{"compound": "gaseous CdMe2", "system": "name: dimethylcadmium", "method": "binary-encounter-Bethe (BEB) theory on G0W0 levels//ωB97X-D3(BJ)", "remark": "not checked against measurements", "electron-impact ionization rate coefficient (Maxwellian electrons, kT = 2 eV) [m³/s]": 3.5e-16, "electron-impact ionization rate coefficient (Maxwellian electrons, kT = 3 eV) [m³/s]": 2.6e-15, "electron-impact ionization rate coefficient (Maxwellian electrons, kT = 5 eV) [m³/s]": 1.6e-14, "electron-impact ionization rate coefficient (Maxwellian electrons, kT = 10 eV) [m³/s]": 8.2e-14}
{"compound": "gaseous Cu(nacnac)(C2H4)", "system": "name: (N,N'-dimethyl-2,4-pentanediiminato)(ethylene)copper", "method": "binary-encounter-Bethe (BEB) theory on Hartree-Fock orbitals with an ωB97M-V threshold", "remark": "not checked against measurements", "electron-impact ionization rate coefficient (Maxwellian electrons, kT = 2 eV) [m³/s]": 1.4e-15, "electron-impact ionization rate coefficient (Maxwellian electrons, kT = 3 eV) [m³/s]": 7.4e-15, "electron-impact ionization rate coefficient (Maxwellian electrons, kT = 5 eV) [m³/s]": 3.8e-14, "electron-impact ionization rate coefficient (Maxwellian electrons, kT = 10 eV) [m³/s]": 1.8e-13}
{"compound": "gaseous BH2(OMe)", "system": "name: methoxyborane", "method": "binary-encounter-Bethe (BEB) theory on G0W0 levels//ωB97X-D3(BJ)", "remark": "not checked against measurements", "electron-impact ionization rate coefficient (Maxwellian electrons, kT = 2 eV) [m³/s]": 7.5e-17, "electron-impact ionization rate coefficient (Maxwellian electrons, kT = 3 eV) [m³/s]": 8.4e-16, "electron-impact ionization rate coefficient (Maxwellian electrons, kT = 5 eV) [m³/s]": 6.9e-15, "electron-impact ionization rate coefficient (Maxwellian electrons, kT = 10 eV) [m³/s]": 4.2e-14}
{"compound": "gaseous PF5", "system": "name: phosphorus pentafluoride", "method": "binary-encounter-Bethe (BEB) theory on G0W0 levels//ωB97X-D3(BJ)", "remark": "not checked against measurements", "electron-impact ionization rate coefficient (Maxwellian electrons, kT = 2 eV) [m³/s]": 8.8e-18, "electron-impact ionization rate coefficient (Maxwellian electrons, kT = 3 eV) [m³/s]": 2e-16, "electron-impact ionization rate coefficient (Maxwellian electrons, kT = 5 eV) [m³/s]": 2.8e-15, "electron-impact ionization rate coefficient (Maxwellian electrons, kT = 10 eV) [m³/s]": 2.7e-14}
{"compound": "gaseous ZnMe(Me-amd)", "system": "name: (N,N'-dimethylacetamidinato)(methyl)zinc", "method": "binary-encounter-Bethe (BEB) theory on G0W0 levels//ωB97X-D3(BJ)", "remark": "not checked against measurements", "electron-impact ionization rate coefficient (Maxwellian electrons, kT = 2 eV) [m³/s]": 7.6e-16, "electron-impact ionization rate coefficient (Maxwellian electrons, kT = 3 eV) [m³/s]": 5.1e-15, "electron-impact ionization rate coefficient (Maxwellian electrons, kT = 5 eV) [m³/s]": 3e-14, "electron-impact ionization rate coefficient (Maxwellian electrons, kT = 10 eV) [m³/s]": 1.5e-13}
{"compound": "gaseous HfBr", "system": "name: hafnium monobromide", "method": "binary-encounter-Bethe (BEB) theory on G0W0 levels//ωB97X-D3(BJ)", "remark": "not checked against measurements", "electron-impact ionization rate coefficient (Maxwellian electrons, kT = 2 eV) [m³/s]": 1.8e-15, "electron-impact ionization rate coefficient (Maxwellian electrons, kT = 3 eV) [m³/s]": 8.5e-15, "electron-impact ionization rate coefficient (Maxwellian electrons, kT = 5 eV) [m³/s]": 3.5e-14, "electron-impact ionization rate coefficient (Maxwellian electrons, kT = 10 eV) [m³/s]": 1.2e-13}
{"compound": "gaseous Pd(allyl)(NH2)", "system": "name: (allyl)(amido)palladium", "method": "binary-encounter-Bethe (BEB) theory on G0W0 levels//ωB97X-D3(BJ)", "remark": "not checked against measurements", "electron-impact ionization rate coefficient (Maxwellian electrons, kT = 2 eV) [m³/s]": 9.5e-16, "electron-impact ionization rate coefficient (Maxwellian electrons, kT = 3 eV) [m³/s]": 5.9e-15, "electron-impact ionization rate coefficient (Maxwellian electrons, kT = 5 eV) [m³/s]": 3.1e-14, "electron-impact ionization rate coefficient (Maxwellian electrons, kT = 10 eV) [m³/s]": 1.4e-13}
{"compound": "gaseous Rh(C5Me5)(C2H4)", "system": "name: (ethylene)(pentamethylcyclopentadienyl)rhodium", "method": "binary-encounter-Bethe (BEB) theory on G0W0 levels//ωB97X-D3(BJ)", "remark": "not checked against measurements", "electron-impact ionization rate coefficient (Maxwellian electrons, kT = 2 eV) [m³/s]": 2.9e-15, "electron-impact ionization rate coefficient (Maxwellian electrons, kT = 3 eV) [m³/s]": 1.5e-14, "electron-impact ionization rate coefficient (Maxwellian electrons, kT = 5 eV) [m³/s]": 7.4e-14, "electron-impact ionization rate coefficient (Maxwellian electrons, kT = 10 eV) [m³/s]": 3.3e-13}
{"compound": "gaseous TaF5(C2H4)", "system": "name: (ethylene)pentafluorotantalum", "method": "binary-encounter-Bethe (BEB) theory on G0W0 levels//ωB97X-D3(BJ)", "remark": "not checked against measurements", "electron-impact ionization rate coefficient (Maxwellian electrons, kT = 2 eV) [m³/s]": 6.3e-17, "electron-impact ionization rate coefficient (Maxwellian electrons, kT = 3 eV) [m³/s]": 9.1e-16, "electron-impact ionization rate coefficient (Maxwellian electrons, kT = 5 eV) [m³/s]": 9.3e-15, "electron-impact ionization rate coefficient (Maxwellian electrons, kT = 10 eV) [m³/s]": 6.8e-14}
{"compound": "gaseous V(NH2)3", "system": "name: triamidovanadium", "method": "binary-encounter-Bethe (BEB) theory on G0W0 levels//ωB97X-D3(BJ)", "remark": "not checked against measurements", "electron-impact ionization rate coefficient (Maxwellian electrons, kT = 2 eV) [m³/s]": 6.6e-16, "electron-impact ionization rate coefficient (Maxwellian electrons, kT = 3 eV) [m³/s]": 4.3e-15, "electron-impact ionization rate coefficient (Maxwellian electrons, kT = 5 eV) [m³/s]": 2.3e-14, "electron-impact ionization rate coefficient (Maxwellian electrons, kT = 10 eV) [m³/s]": 1e-13}
{"compound": "gaseous MoO2Cl2(py)", "system": "name: dichlorodioxo(pyridine)molybdenum", "method": "binary-encounter-Bethe (BEB) theory on G0W0 levels//ωB97X-D3(BJ)", "remark": "not checked against measurements", "electron-impact ionization rate coefficient (Maxwellian electrons, kT = 2 eV) [m³/s]": 5.1e-16, "electron-impact ionization rate coefficient (Maxwellian electrons, kT = 3 eV) [m³/s]": 4.7e-15, "electron-impact ionization rate coefficient (Maxwellian electrons, kT = 5 eV) [m³/s]": 3.3e-14, "electron-impact ionization rate coefficient (Maxwellian electrons, kT = 10 eV) [m³/s]": 1.8e-13}
{"compound": "gaseous Co(NH2)2", "system": "name: diamidocobalt", "method": "binary-encounter-Bethe (BEB) theory on G0W0 levels//ωB97X-D3(BJ)", "remark": "not checked against measurements", "electron-impact ionization rate coefficient (Maxwellian electrons, kT = 2 eV) [m³/s]": 4.4e-16, "electron-impact ionization rate coefficient (Maxwellian electrons, kT = 3 eV) [m³/s]": 2.9e-15, "electron-impact ionization rate coefficient (Maxwellian electrons, kT = 5 eV) [m³/s]": 1.6e-14, "electron-impact ionization rate coefficient (Maxwellian electrons, kT = 10 eV) [m³/s]": 7.3e-14}